Simulation summary

Formula & Space group & Method & Remark & Formation energy [eV per atom] & experiment \\
\hline
ZrVSi & No. 129 & PET-OMat-S (machine-learned potential) & - & -0.75 & - \\
ordered Si0.5Ge0.25Sn0.25 & No. 156 & PBE & - & 0.14 & - \\
GaAlPAs & No. 156 & PET-OMAD-S (machine-learned potential) & - & -0.43 & - \\
skippenite (Bi2Se2Te) & - & LDA & doubtful: it includes the strain energy of another functional's geometry & -0.28 & formation enthalpy -128 kJ/mol \\